## monoclinic Ge₂Si₃ in Cm, neutral vacancy on the Ge sublattice (site 4 of 4), 30-site supercell
r²SCAN results
mean outward displacement of first-shell atoms from the defect site: -0.627 angstrom
maximum host-atom displacement: 2.213 angstrom

## (112̄0) hexagonal ScSH surface in P6̄m2, 6.9 Å thick film
WC results
ionization potential: 5.18 eV